{"formula": "pristine (110) facet of W", "case": "ordered monolayer of the phosphonic acid C6H2F5O3P (R-PO(OH)2 → RPO3H* + ½ H2, R = pentafluorophenyl), 2.83 molecules per square nanometre, with 1 in the computational cell", "xc": "optB88-vdW on rev-vdW-DF2 geometries", "remark": "not checked against measurements; noisy by about 0.05 eV", "surface work function prior to functionalisation [eV]": 5.06}
{"formula": "pristine (111) facet of Ir", "case": "ordered monolayer of the phosphonic acid C8H19O3P (R-PO(OH)2 → RPO3* + H2, R = octyl), 4.49 molecules per square nanometre, with 2 in the computational cell", "xc": "rev-vdW-DF2", "remark": "not checked against measurements", "surface work function prior to functionalisation [eV]": 5.79}
{"formula": "bare Pt(111)", "case": "ordered monolayer of the amine C6H7N (R-NH2 → RNH2*, R = phenyl), 5 molecules per nm², 2 per cell", "xc": "BEEF-vdW on rev-vdW-DF2 geometries", "remark": "not checked against measurements", "surface work function prior to functionalisation [eV]": 5.92}
{"formula": "pristine (110) facet of Nb", "case": "ordered monolayer of the carboxylic acid C13H26O2 (R-COOH → RCOO* + ½ H2, R = dodecyl), 3.72 molecules per square nanometre, with 2 in the computational cell", "xc": "BEEF-vdW on rev-vdW-DF2 geometries", "remark": "not checked against measurements", "surface work function prior to functionalisation [eV]": 4.67}
{"formula": "clean TiN(100)", "case": "ordered monolayer of the phosphonic acid C12H24F3O3P (R-PO(OH)2 → RPO3H* + ½ H2, R = 12,12,12-trifluorododecyl), 3.74 molecules per square nanometre, with 1 in the computational cell", "xc": "optB88-vdW on rev-vdW-DF2 geometries", "remark": "not checked against measurements; noisy by about 0.05 eV", "surface work function prior to functionalisation [eV]": 3.20}
{"formula": "bare Ni(111)", "case": "ordered monolayer of the alkyne C20H38 (R-C≡CH → RCC* + ½ H2, R = octadecyl), 3.85 molecules per nm², 1 per cell", "xc": "optB88-vdW on rev-vdW-DF2 geometries", "remark": "not checked against measurements; noisy by about 0.05 eV", "surface work function prior to functionalisation [eV]": 5.40}
{"formula": "bare Al(111)", "case": "ordered monolayer of the alcohol C12H26O (R-OH → RO* + ½ H2, R = dodecyl), 4.84 molecules per nm², 1 per cell", "xc": "optB88-vdW on rev-vdW-DF2 geometries", "remark": "not checked against measurements; noisy by about 0.05 eV", "surface work function prior to functionalisation [eV]": 4.26}
{"formula": "pristine (0001) facet of Ru", "case": "ordered monolayer of the carboxylic acid C19H38O2 (R-COOH → RCOO* + ½ H2, R = octadecyl), 3.97 molecules per square nanometre, with 1 in the computational cell", "xc": "optB88-vdW on rev-vdW-DF2 geometries", "remark": "not checked against measurements; noisy by about 0.05 eV", "surface work function prior to functionalisation [eV]": 5.32}
{"formula": "pristine (0001) facet of Co", "case": "ordered monolayer of the phosphonic acid C18H39O3P (R-PO(OH)2 → RPO3H* + ½ H2, R = octadecyl), 4.76 molecules per square nanometre, with 1 in the computational cell", "xc": "optB88-vdW on rev-vdW-DF2 geometries", "remark": "not checked against measurements; noisy by about 0.05 eV", "surface work function prior to functionalisation [eV]": 5.24}
{"formula": "bare Ta(110)", "case": "ordered monolayer of the phosphonic acid C6H7O3P (R-PO(OH)2 → RPO3* + H2, R = phenyl), 4.35 molecules per nm², 2 per cell", "xc": "optB88-vdW on rev-vdW-DF2 geometries", "remark": "not checked against measurements; noisy by about 0.05 eV", "surface work function prior to functionalisation [eV]": 4.99}
{"formula": "pristine (110) facet of Cu", "case": "ordered monolayer of the phosphonic acid C18H39O3P (R-PO(OH)2 → RPO3H* + ½ H2, R = octadecyl), 3.19 molecules per square nanometre, with 2 in the computational cell", "xc": "BEEF-vdW on rev-vdW-DF2 geometries", "remark": "not checked against measurements", "surface work function prior to functionalisation [eV]": 4.65}
{"formula": "pristine (111) facet of Au", "case": "ordered monolayer of the phosphonic acid C10H6F17O3P (R-PO(OH)2 → RPO3* + H2, R = 1H,1H,2H,2H-perfluorodecyl), 2.75 molecules per square nanometre, with 1 in the computational cell", "xc": "optB88-vdW on rev-vdW-DF2 geometries", "remark": "not checked against measurements; noisy by about 0.05 eV; without the herringbone reconstruction", "surface work function prior to functionalisation [eV]": 5.49}
{"formula": "pristine (111) facet of Ag", "case": "ordered monolayer of C6H6O (R-OH → RO* + ½ H2, R = phenyl), 3.47 molecules per square nanometre, with 1 in the computational cell", "xc": "optB88-vdW on rev-vdW-DF2 geometries", "remark": "not checked against measurements; noisy by about 0.05 eV", "surface work function prior to functionalisation [eV]": 4.82}
{"formula": "bare RuO2(110)", "case": "ordered monolayer of the sulfonic acid C4H10O3S (R-SO3H → RSO3* + H*, R = butyl, H* on a surface anion), 2.55 molecules per nm², 1 per cell", "xc": "r2SCAN+rVV10 on rev-vdW-DF2 geometries", "remark": "not checked against measurements; r2SCAN+rVV10's magnetism here may be an artefact", "surface work function prior to functionalisation [eV]": 5.61}
{"formula": "clean NiAl(110)", "case": "ordered monolayer of the thiol C12H26S (R-SH → RS* + ½ H2, R = dodecyl), 3.46 molecules per square nanometre, with 2 in the computational cell", "xc": "optB88-vdW on rev-vdW-DF2 geometries", "remark": "not checked against measurements; noisy by about 0.05 eV", "surface work function prior to functionalisation [eV]": 4.90}
{"formula": "pristine (111) facet of Pd", "case": "ordered monolayer of the amine C8H19N (R-NH2 → RNH2*, R = octyl), 3.81 molecules per square nanometre, with 1 in the computational cell", "xc": "optB88-vdW on rev-vdW-DF2 geometries", "remark": "not checked against measurements; r2SCAN+rVV10's magnetism here may be an artefact; noisy by about 0.05 eV", "surface work function prior to functionalisation [eV]": 5.59}